compound; space group; case; method; remark; result
bare θ-TaN(0001), ending in Ta; -; "Cl atom (in Cl2Mo; bonded to Mo, and to 3 Ta of the surface) of reacted MoCl5 (split into Cl2Mo (on Ta) and 3 × Cl (on Ta)), surface coverage 1.12 nm⁻²"; r2SCAN ΔSCF on r2SCAN+rVV10 geometries; "its lab check passed, but had no case like this; the surface is metastable, as it has a lower form; other products may be lower"; Cl 2p3/2 core-level binding energy (CLBE, Fermi-level reference, aligned to one measured peak) 200.67 eV
monoclinic (P21/c) HfO2 where La and Si occupy 12.5% and 6.25% of the cation sites and compensating vacancies occupy 3.12% of the O sites; -; zero pressure, one Hf26La4Si2O62 SQS; DFT-LDA; "not checked against measurements; a more distorted form of the stress-free monoclinic phase is lower"; average high-frequency dielectric constant ε_∞ 4.80
4H-SiC; P63mc; interstitial N, 4H polytype, neutral, 1 unpaired electron; HSE06 (partly with r2SCAN force constants) + T-matrix; "not checked against measurements; leaves out scattering by the defect's spin or reorientation; from a small supercell, whose images affect the defect strongly"; frequency of the lowest phonon-scattering resonance, sharp or broad, determined from scattering phase shifts 6.3 THz
clean Si(001)-2×1; -; band of the Ge-H stretch of GeH bonded to Ge and two Si (one mode per cell) at the reacting site after the step SiHCl3(g) → SiCl3* + H* (at the two atoms of one dimer (bare Ge and bare Ge)), 2.4 nm² cell; rev-vdW-DF2; "not checked against measurements; the product may have lower forms"; I_IR per cell (E ⊥ surface) 14 km/mol